r2SCAN+U run on Cr1 O6 Ta2 (P42/mnm) finished: D_calc = 8.30 g/cm³